Within PBE0-D3(BJ) on r2SCAN+rVV10 geometries, the reaction Si-O + NH3 → Si-NH2 + H-O of one molecule with one Si-O bond in a-MgSiO₃ (at one 1.56 Å bond picked for a low transition state and for a low product, with the attacked Si bonded to 4 O, and the leaving O to 1 Si and 1 Mg at an angle of 135° to the bond) (remark: the same calculation in r2SCAN+rVV10 missed its lab check on reaction energies; a learned potential made the glass; other bonds change too; the search is unsure in glasses with a metal; the attacked bond doesn't fully break) is found to have a reaction energy relative to the gas-phase molecule and the pristine glass (negative = exothermic) of -0.23 eV.

An O atom (bonded to 1 Al at 1.90 Å, 1 Ti at 1.92 Å and 1 Hf at 2.09 Å; bonded to the added Al; 1.5 Å into the amorphous HfO2 from the electrode's outer plane) at Al on N's site (0.7 Å outside the electrode's outer plane) in a stack of amorphous HfO₂ capacitor with TiN(001) electrodes and 5.2 excess O atoms per nm² was studied in r²SCAN (remark: one small model of the interface; the stack has a lower, rebuilt form; includes a wider rearrangement of the stack; atoms move off their sites), where its Bader partial charge q of oxygen (ground state) equals -1.44 e and its electron gain Δn at the core-hole site (bands within ~1 eV of EF) equals -0.02.

Hafnium-site technetium in monoclinic hafnia (net spin 2 μB at charge +1 and 3 μB at charge 0) was studied in DD-r2SCAN, where its mass-weighted lattice relaxation ΔQ between the +1 and 0 charge states equals 3.58 amu^½ Å and its ΔR_max between charge states +1 and 0 equals 0.36 Å.

Within LAK on r2SCAN geometries, an H atom (of a hydroxyl; nearest O at 0.979 and 1.80 Å; its O has In at 2.17 Å (which has 6 O), In at 2.29 Å (7 O), In at 2.31 Å (5 O)) at interstitial H (charge -1; as a hydroxyl; nearest metals In at 2.4 Å, Ga at 2.5 Å, In at 2.5 Å, In at 2.7 Å and Ga at 3.0 Å) in amorphous In-Ga oxide (In:Ga = 1:1) (remark: such values missed their lab check, which had only other elements; a learned potential made the glass; metals trap two of the electrons, and in HSE06 such forms are almost never as stable as charge +1; includes a lasting rearrangement of the glass) is found to have a ²H NMR quadrupolar coupling parameter C_Q of 0.246 MHz and an EFG tensor asymmetry of 0.08.

the gas-phase ion-pair formation e⁻ + ZrMeCl → ZrCl⁺ + CH3⁻ + e⁻ was studied in PBE0-D3(BJ)//ωB97X-D3(BJ) (remark: not checked against measurements; a ground state's spin is unsure), where its thermodynamic threshold (T = 0 K) equals 9.73 eV.

The reaction O-SiMe3* + SiH2(NEt2)2 → O-SiH2(NEt2)* + SiMe3(NEt2) (inhibitor's displacement; following O-H* + SiMe3(NMe2) → O-SiMe3* + HNMe2; the grafted Si is bonded to one O of the surface) on α-cristobalite SiO₂(101) with 4.9 single Si-OH groups per nm² (1.63 nm² cell) was studied in r2SCAN+rVV10, where its d(Si–O) at the TS (bond formed) equals 2.52 Å, its d(Si–N) at the TS (bond formed) equals 1.96 Å, its TS bond length of the Si–O bond that is cleaved equals 2.22 Å, its TS bond length of the Si–N bond that is cleaved equals 1.88 Å and its minimum possible magnitude of the imaginary frequency at the saddle point equals 83 cm-1.

Within r2SCAN ΔSCF on r2SCAN+rVV10 geometries, a P atom (bonded to 3 Ru of the surface) of reacted PCl3 (split into P (on Ru) and 3 × Cl (on Ru)) on Ru(0001) (clean surface) (coverage 0.99 per nm²) (remark: its lab check passed, but had no case like this; other products may be lower) is found to have a BE(P 2p3/2) relative to the Fermi edge with single-line experimental calibration of 128.17 eV.

Within RPBE on rescaled r2SCAN geometries, a free-standing 1.75 nm thick (0001) film of MoP (P-6m2) (11 atomic layers, both faces Mo-terminated, 300 K, current along [1-100]) (remark: not checked against measurements) is found to have a conductance per unit width in the ballistic limit (Fermi energy shifted by -0.2 eV) of 15.2 G₀/nm, a conductance per unit width in the ballistic limit (Fermi energy shifted by -0.1 eV) of 14.0 G₀/nm, a conductance per unit width in the ballistic limit (Fermi energy shifted by +0.1 eV) of 12.5 G₀/nm and a conductance per unit width in the ballistic limit (Fermi energy shifted by +0.2 eV) of 13.0 G₀/nm.

the homogeneous gas reaction in which TaI₅ and SiH₂Cl₂ swap ligands to yield TaHI₄ and SiHCl₂I was studied in transition-state theory with Eckart tunneling on PW6B95-D3(BJ)//ωB97X-D3(BJ) (remark: not checked against measurements), where its log₁₀[k∞(100 °C)/(cm³ molec⁻¹ s⁻¹)] equals -22.9, its log₁₀[k∞(200 °C)/(cm³ molec⁻¹ s⁻¹)] equals -21.4, its log₁₀[k∞(300 °C)/(cm³ molec⁻¹ s⁻¹)] equals -20.4 and its log₁₀[k∞(400 °C)/(cm³ molec⁻¹ s⁻¹)] equals -19.6.

Within ωB97M-V//ωB97X-D3(BJ), the gas-phase dissociation MoCp2(OH) → MoCp(OH) + Cp (remark: not checked against measurements) is found to have a D_0 of 3.22 eV.

rock-salt-structured MgO with Mg-site Be substitution (1 in 16 f.u.) ((111) film at +2% biaxial strain, space group Cm, pseudocubic axes a ≤ b ≤ c) was studied in PBEsol on r2SCAN+rVV10 geometries (remark: this method missed its lab check), where its ε∞,aa equals 3.21, its ion-clamped dielectric constant along b equals 3.21 and its cc component of the high-frequency dielectric tensor ε∞ equals 3.21.

Within ωB97M-V/SMD//B3LYP-D4 with no outer waters, the dication [Ga(C₂H₃O₂)(H₂O)₅]²⁺ in water (octahedral, singlet, ligand bound by 1 carboxyl O; ligand, in any protonation state: acetate) is found to have a Wiberg bond order between gallium and the coordinated carboxyl oxygen of 0.50, a smallest Wiberg bond order among the Ga–OH2 bonds of 0.38 and a WBI_max(Ga–OH₂) of 0.42.